DFT results

Compound, Symmetry, Case, Theory, Remark, Result
adsorbate-free Ti (0001) facet, -, "N atom (in C2H6N; bonded to 2 C, and to 2 Ti of the surface) of reacted SiMe2(NMe2)2 (split into C4H10NSi (on Ti), 2 × H (on Ti) and C2H6N (on Ti)), coverage 0.84 per nm²", r2SCAN on r2SCAN+rVV10 geometries, other products may be lower, "Bader charge of N (ground state) -1.32 e; Bader charge of N (with the core hole, counting its charge) -1.24 e; adsorbate's gain of Bader electrons with the core hole (which overstates the charge transfer) 0.59"
wurtzite AlN, P63mc, "Hf on Al's site next to Mg on Al's site, in its lowest form at each charge", HSE, not checked against measurements, transition level above valence band (0/-1) 5.34 eV; pressure coefficient of the transition level's height above the valence band (0/-1) 13 meV/GPa; pressure coefficient of the transition level's depth below the conduction band (0/-1) 31 meV/GPa
bare Pd(111), -, "O atom (bonded to H and C; donating an H bond to O) of intact adsorbed acetylacetone (enol), coverage 0.95 per nm²", RPBE ΔSCF on r2SCAN+rVV10 geometries, "its lab check passed, but had no case like this", "core-level O 1s binding energy (from the Fermi level, calibrated to one measured line) 532.12 eV"
corundum (Al2O3), -, "oxygen self-interstitial complexed with chlorine replacing oxygen (O_{i}–Cl_{O}), charge 0, spin 1/2, about C1 symmetry, nucleus: O with 4 Al at 1.78 to 2.03 Å, 2.2 Å from the atom with the most spin", HSE, this charge is never the stable one, principal ¹⁷O hyperfine value (smallest in size) -17.5 MHz; principal ¹⁷O hyperfine value (middle in size) -17.5 MHz; principal ¹⁷O hyperfine value (largest in size) -35.6 MHz; core-polarization part of the isotropic ¹⁷O hyperfine coupling 4.38 MHz
"(0001) face of wurtzite-structure ZnO after hydroxylation, carrying 5.6 OH bridges per nm²", -, "O atom (in HO2; bonded to H and O, and to Zn of the surface; accepting an H bond from O, donating an H bond to O) of reacted H2O2 (split into HO2 (on Zn) and H (on O)), coverage 0.92 per nm²", r2SCAN ΔSCF on r2SCAN+rVV10 geometries, the slab has an unscreened polarization field; other products may be lower, final-state (screening) part of the O 1s shift (relative to the substrate's own line) 0.99 eV
Si diffusion along the coherent interface of W(001) with TiN(001), -, "matched at 1:1 surface cells, rotated by 0°, TiN strained by 5.9% and 5.9%", RPBE, the same calculation in r2SCAN missed its lab check; an idealized interface, migration barrier of the pair of substitutional Si and a vacancy on W sites (along [010]) 2.50 eV; migration barrier of the pair of substitutional Si and a vacancy on W sites (along [-100]) 2.50 eV
"Rh(111) slab, initially bare, with Cl surface coverage of 8.0 atoms per square nanometre", -, "reaction 1/2 Cl2(g) → Cl(surface), 0.75 nm² cell", RPBE//r2SCAN+rVV10, r2SCAN+rVV10 missed its lab check; r2SCAN+rVV10's magnetism here may be an artefact, mean reaction energy (from zero up to this coverage) -1.21 eV; mean reaction energy (from 5.4 per nm² up to this coverage) -0.52 eV
Y atom dissolved interstitially in amorphous Zr2Al2O7, -, "charge +3, mean over cells", DD-PBE0 on r2SCAN geometries, not checked against measurements; a learned potential made the glass; a lower path may be missing, barrier to migrate 10 Å from its lowest site 4.36 eV